First-principles data

When tetragonal RhMoV (P4/nmm, no. 129) is calculated with DFT-r2SCAN, the reflectance (450 nm) is 63 %, the reflectance (550 nm) is 64 %, the reflectance (633 nm) is 64 % and the reflectance (650 nm) is 64 %.

We ran DFT-r2SCAN on tetragonal CuPdNb3 (I4mm, no. 107) and found that its reflectance (450 nm) is 58 %, its reflectance (550 nm) is 59 %, its reflectance (633 nm) is 58 % and its reflectance (650 nm) is 58 %.